AlN(0001) with a full mixed monolayer on the first-layer Al atoms (75% OH, 25% H2O), band of the O-H stretch of hydrogen-bonded OH2 bonded to Al (the 6th highest in wavenumber of 6 such; one mode per cell), slab model with a cell area of 1.0 nm²; rev-vdW-DF2 (remark: the slab has an unscreened polarization field); average bond length for the stretching mode 1.044 Å
H/Si(100)-(2×1) at 1 ML coverage (one H on each dimerized Si), band of the symmetric C-H stretch of CH2 bonded to C and N (one mode per cell) at the reacting site after the step Si-H* + Hf(NEtMe)4 → Si-Hf(NEtMe)3* + HNEtMe, slab model with a cell area of 1.2 nm²; rev-vdW-DF2 (remark: the product may have lower forms); average bond length for the stretching mode 1.116 Å
SiO2 (amorphous, surface OH: 4.1 nm⁻²), band of the Si-O stretch of OH bonded to Si (mixed with the motion of the slab's own bonds; 4 modes per cell) at the reacting site before the step O-H* + SiMe2(NMe2)2 → O-SiMe(NMe2)2* + CH4, slab model with a cell area of 1.5 nm²; r2SCAN+rVV10 (remark: one small patch, and a learned potential made the glass); average bond length for the stretching mode 1.619 Å; longitudinal Cartesian force constant between the bonded atoms 28.0 eV/Å²; share of the assigned vibration in the band 62 %
clean Al(111) surface, band of the Al-Cl stretch of Cl bonded to Al (one mode per cell) at the reacting site after the step HfCl4 → HfCl3* + Cl*, slab model with a cell area of 1.1 nm²; DFT-PBEsol (remark: the product may have lower forms); average bond length for the stretching mode 2.179 Å
β-Si3N4(0001) with 6.0 NH2/nm² and 6.0 NH/nm², band of the symmetric C-H stretch of CH3 bonded to O (one mode per cell) at the reacting site after the step N-H* + Hf(MeCp)2Me(OMe) → N-Hf(MeCp)2(OMe)* + CH4, slab model with a cell area of 1.5 nm²; DFT-PBEsol (remark: the product may have lower forms); average bond length for the stretching mode 1.111 Å
hydroxylated α-Al2O3(0001) (15.3 bridging OH/nm²), band of the O-H stretch of hydrogen-bonded OH bonded to two Al (7 modes per cell), slab model with a cell area of 1.4 nm²; r2SCAN+rVV10; average bond length for the stretching mode 0.973 Å; longitudinal Cartesian force constant between the bonded atoms 43.8 eV/Å²; hydrogen-bonded H···O separation 2.08 Å